Task: estimate the HISS result for oxygen vacancy near the a-HfO2/a-In3GaZn2O8 interface (1.2 Å into the amorphous In3GaZn2O8 from interface 1, total charge +2, reaction: H in the O vacancy + H on a nearby anion → the vacancy + H2) (remark: one path at one site in one model; the H2 is bound to the site; not checked against measurements).
Answer: forward energy barrier 2.74 eV

Task: estimate the DFT-HSE06 result for an O₂Si-back-bonded Si dangling bond near the SiO2/Si(110) interface (1.4 Å into the amorphous SiO2 from interface 1, total charge 0, reaction: Si• + HCl → Si-Cl + H) (remark: one path at one site in one model; not checked against measurements).
Answer: forward energy barrier 0.68 eV, Ea,rev 0.69 eV and reaction energy -0.01 eV

Task: estimate the DFT-HSE06 result for an N dangling bond with three Ga back bonds close to the interface of SiO2 on (1-100) GaN (0.8 Å into the GaN from interface 1, total charge 0, reaction: N• + H2 → N-H + H) (remark: one path at one site in one model; not checked against measurements).
Answer: forward energy barrier 0.07 eV

Task: estimate the r²SCAN+rVV10 result for regular Ga-O bond near the a-HfO2/a-InGa3Zn2O8 interface (1.6 Å into the amorphous InGa3Zn2O8 from interface 2, total charge 0, reaction: among the atoms of Ga-O + H2, a step that breaks Ga-O, In-O, In-O, Hf-O, Hf-H and H-H and forms In-H, O-Hf and O-H) (remark: one path at one site in one model; a more direct path may be much lower; the reactants have a lower arrangement; not checked against measurements).
Answer: forward energy barrier 1.20 eV

Q: What does HISS give for a Ga dangling bond (two As and one O neighbours) near the interface of Al2O3 on Ga-terminated GaAs(001) (0.8 Å into the GaAs from interface 1, the upper cation-terminated (001) face of GaAs against Al2O3, total charge 0, reaction: Ga-H → bare Ga + H in a nearby bond) (remark: one path at one site in one model; the bonds that change differ from those named; a higher saddle may be missing; more than one step, with one saddle converged; not checked against measurements)?
A: The forward energy barrier is 2.30 eV and the Ea,rev is 0.72 eV.

Q: What does r²SCAN+rVV10 give for an In dangling bond (backed by two P and one O) near the interface of HfO2 on In-terminated InP(001) (0.9 Å into the InP from interface 2, the lower cation-terminated (001) face of InP against HfO2, total charge 0, reaction: In• + H2 → In-H + H) (remark: one path at one site in one model; the released atom ends up bonded, not free; not checked against measurements)?
A: The forward energy barrier is 1.75 eV, the Ea,rev is 0.48 eV and the reaction energy is 1.28 eV.

Task: estimate the HISS result for a silicon dangling bond with back bonds to two oxygen atoms and one silicon atom near the interface of SiO2 with Si0.75Ge0.25(110) strained to match the silicon lattice (1.4 Å into the amorphous SiO2 from interface 1, total charge 0, reaction: Si• + HF → Si-F + H) (remark: one path at one site in one model; not checked against measurements).
Answer: forward energy barrier 0.95 eV, Ea,rev 2.01 eV and reaction energy -1.06 eV

Task: estimate the r²SCAN+rVV10 result for a V_N defect in the vicinity of the interface between hBN and the MoS2 monolayer (1.8 Å into the h-BN from interface 1, total charge +2, reaction: H in the N vacancy → the vacancy + H on a nearby anion) (remark: one path at one site in one model; more than one step, with one saddle converged; not checked against measurements).
Answer: forward energy barrier 1.38 eV and Ea,rev 0.67 eV